{"compound": "CaPtH4", "system": "(001) film, about 10 Å thick (on the ordered crystal's own axes), with F for the outermost H", "method": "DFT-HSE06", "calculated lowest direct bandgap [eV]": 2.575}
{"compound": "BiSbS2I2", "space_group": "Pmn21", "system": "sheet, 2 layers", "method": "DFT (LDA)", "CBM effective mass [m0]": 0.29}
{"compound": "Sc3HfC2S2", "space_group": "P3m1", "system": "(11-20) surface, 8.5 Å film", "method": "DFT-HSE06", "calculated band gap E_g [eV]": 0.0}
{"compound": "monoclinic NbSn₂PtTe₇Se", "space_group": "Pm, #6", "method": "rev-vdW-DF2", "remark": "doubtful: the cell and its end members may not have kept one structure", "mixing energy relative to NbSn₂PtTe₈ and NbSn₂PtSe₈ in the P2/m structure [meV per atom]": 6.489}
{"compound": "Mn2Ni5Si", "space_group": "Pbam", "system": "Co substituting for Mn, 1 in 8", "method": "DFT-HSE06", "average DOS within approximately ±0.4 eV of the Fermi level [states/eV per atom]": 0.224, "spin polarization around the Fermi energy [%]": 3.27, "total spin magnetic moment of the cell [Bohr magnetons]": 42.35, "highest spin moment of any atom [Bohr magnetons]": 3.973}
{"compound": "MnAsS₄", "system": "Si(As) in a sheet, site fraction 1/6", "method": "BEEF-vdW", "vacuum work function [eV]": 5.9}
{"compound": "tetragonal FrK₂NbO₄", "space_group": "I4̄2m, #121", "method": "DFT-r2SCAN", "CBM effective mass [m0]": 0.52}
{"compound": "rhombohedral Mg₃Rh₃Bi", "space_group": "R3̄m, #166", "system": "Bi(Mg)⁰, 28-atom simulation cell, with respect to the elemental phases", "method": "DFT-r2SCAN", "defect formation enthalpy ΔH_f [eV]": 1.8}